Computed values

HSE06 predicts that Pt on Ga's site in wurtzite GaN (P63mc) (charge 0, spin 3/2, about C3v symmetry, nucleus: Ga with 4 N at 1.94 to 1.95 Å, 3.22 Å from the atom with the most spin, mean of 3 alike) (remark: the isotropic part lacks core polarization) has a Fermi contact term for ⁶⁹Ga of -3.24 MHz and an axial hyperfine coupling constant b of ⁶⁹Ga (with A∥ = a + 2b) of 0.78 MHz.